First-principles data

alpha-cristobalite-like CO2 (space group P41212), -3.6% biaxial strain in the (001) plane | PET-OMat-S (machine-learned potential) | energy relative to the unstrained cell: 22.39 meV/atom | mean in-plane stress, positive in tension: -13.42 GPa
Sc4InN5 (space group C2/m), -1% uniaxial strain along [100] | DFT-PBEsol | energy relative to the unstrained cell: 1.365 meV/atom | uniaxial stress, positive in tension: -3.672 GPa
trigonal ordered MoS$_{1.5}$Se$_{0.5}$ (space group P3m1), uniaxial [1$\bar{1}$00] strain of -1.5% | HSEsol (remark: doubtful: it includes the strain energy of another functional's geometry) | energy relative to the unstrained cell: -0.272 meV/atom
HgCd2S2Se (space group P3m1), +1.5% shear strain between [0001] and [11-20] | DFT-PBEsol | energy relative to the unstrained cell: 0.250 meV/atom | shear stress: 0.205 GPa
K2PtC2 (space group P-3m1), +5.4% shear strain between [11-20] and [1-100] | DFT-PBEsol | energy relative to the unstrained cell: 2.446 meV/atom | shear stress: 0.608 GPa
trigonal ordered In$_{0.5}$Ga$_{0.5}$P (space group P3m1), (0001)-plane biaxial strain: -4.5%, cell clamped out of plane | DFT-PBEsol | energy relative to the unstrained cell: 55.89 meV/atom | mean in-plane stress, positive in tension: -9.637 GPa
orthorhombic GeSi$_{2}$O$_{6}$ (space group C222), uniaxial [001] strain of +2% | DFT-PBEsol | energy relative to the unstrained cell: 1.405 meV/atom | uniaxial stress, positive in tension: 1.629 GPa
InGaAlSb3 (space group P3m1), -1.2% biaxial strain in the (0001) plane | PET-OMat-S+D3(BJ) (machine-learned potential) | energy relative to the unstrained cell: 2.755 meV/atom | mean in-plane stress, positive in tension: -1.222 GPa
Cs4PbCl6 (space group R-3c), -1.6% biaxial strain in the (11-20) plane | DFT-PBE | energy relative to the unstrained cell: 1.868 meV/atom | mean in-plane stress, positive in tension: -0.382 GPa
tetragonal VFe$_{3}$N (space group P4/mmm), -1.5% equibiaxial strain in (110) | MACE-MPA-0 (machine-learned potential) | energy relative to the unstrained cell: 6.669 meV/atom | mean in-plane stress, positive in tension: -6.707 GPa
tetragonal ordered Cd$_{0.2}$Zn$_{0.8}$Te (space group I$\bar{4}$m2), +0.5% equibiaxial strain in (001) | DFT-PBE | energy relative to the unstrained cell: 0.202 meV/atom | mean in-plane stress, positive in tension: 0.273 GPa
trigonal LaLuY$_{2}$O$_{6}$ (space group P3m1), (0001)-plane biaxial strain: -2.25%, cell clamped out of plane | MACE-MPA-0 (machine-learned potential) | energy relative to the unstrained cell: 17.03 meV/atom | mean in-plane stress, positive in tension: -9.056 GPa
Ba3SnO4, sheet, +2% uniaxial strain along a shortest lattice vector, other dimensions held | CHGNet 0.3.0 (machine-learned potential) (remark: doubtful: it relaxed to a cell whose proportions differ from the given one's by over 8%) | energy relative to the unstrained cell: 1.181 meV/atom | uniaxial stress, positive in tension: 0.294 N/m
CaH$_{4}$ZnO$_{4}$, 2D form, both in-plane lattice constants changed by +1% | DFT-PBE | energy relative to the unstrained cell: 0.527 meV/atom | mean in-plane stress, positive in tension: 0.667 N/m
monoclinic VNb$_{2}$TaO$_{8}$ (space group P2/m), uniaxial [100] strain of +1% | MACE-MPA-0 (machine-learned potential) | energy relative to the unstrained cell: 0.373 meV/atom | uniaxial stress, positive in tension: 1.000 GPa
cubic perovskite CsCdF3, -2% (001) biaxial strain | SevenNet-0 (machine-learned potential) | energy relative to the unstrained cell: 5.079 meV/atom | mean in-plane stress, positive in tension: -2.229 GPa
Hf2ZrTiO8 (space group Pm), -3% biaxial strain in the (001) plane | DFT-PBEsol | energy relative to the unstrained cell: 14.84 meV/atom | mean in-plane stress, positive in tension: -7.240 GPa
hexagonal Co$_{2}$AgPd (space group P$\bar{6}$m2), uniaxial [1$\bar{1}$00] strain of -1.6% | EAM (force field) | energy relative to the unstrained cell: 1.699 meV/atom | uniaxial stress, positive in tension: -2.461 GPa
MgZnSe2 (space group P63mc), +3.6% biaxial strain in the (0001) plane | PET-MAD-S 1.6 (machine-learned potential) | energy relative to the unstrained cell: 18.71 meV/atom | mean in-plane stress, positive in tension: 3.235 GPa
monoclinic ordered Ge$_{0.25}$Si$_{0.75}$O$_{2}$ (space group C2), -2.4% equibiaxial strain in (001) | PET-OMAD-S (machine-learned potential) | energy relative to the unstrained cell: 2.659 meV/atom | mean in-plane stress, positive in tension: -1.274 GPa
GeSiC2 (space group P3m1), +1% biaxial strain in the (0001) plane | DFT-r2SCAN | energy relative to the unstrained cell: 3.821 meV/atom | mean in-plane stress, positive in tension: 5.438 GPa
monoclinic AuCu$_{3}$Sn$_{4}$ (space group P2/m), -0.8% equibiaxial strain in (001) | DFT-PBE (remark: doubtful) | energy relative to the unstrained cell: 0.391 meV/atom
trigonal ordered AlIn$_{0.5}$Ga$_{0.5}$O$_{3}$ (space group P$\bar{3}$m1), under uniaxial strain of +2.25% in the [0001] direction, other dimensions fixed | CHGNet 0.3.0 (machine-learned potential) | energy relative to the unstrained cell: 5.145 meV/atom | uniaxial stress, positive in tension: 6.490 GPa
In2GaAlO6 (space group Cm), +4.5% biaxial strain in the (001) plane | DFT-PBEsol | energy relative to the unstrained cell: 28.32 meV/atom | mean in-plane stress, positive in tension: 8.194 GPa